{"formula": "step in which adsorbed MoCl₄ and adsorbed Al react to give adsorbed MoCl₃ and adsorbed AlCl on Mo(111)", "xc": "RPBE//rev-vdW-DF2", "remark": "only an estimate, as no saddle converged", "E_TS − E_IS, with the reactants adsorbed separately as the initial state [eV]": 0.63}
{"formula": "adsorbate reaction H₂* + O* ⟶ OH* + H* on the (0001) surface of ruthenium", "xc": "r2SCAN+rVV10//rev-vdW-DF2", "remark": "the same calculation in rev-vdW-DF2 missed its lab check", "E_TS − E_IS, with the reactants adsorbed separately as the initial state [eV]": 1.28}